Computed values

transition-state theory on r2SCAN+rVV10 predicts that the reaction Ti(NMe2)4 → Ti(NMe2)3* + NMe2* (Ti(NMe2)4 = tetrakis(dimethylamido)titanium) at a full inhibitor layer of acetic acid (bound by AcOH → C2H3O2* + ½ H2; 7.6 per nm²) on bare ruthenium(0001) (1.57 nm² cell, gas at 10 Pa) (remark: not checked against measurements; from a constrained structure, not a true saddle; the inhibitors move aside, over an unknown barrier; with estimated vibrations) has a log10 A (s⁻¹), reaction from the adsorbed state, 250 °C of 8.1 and a log10 of the forward rate constant from the adsorbed state (s⁻¹) at 250 °C of -52.1.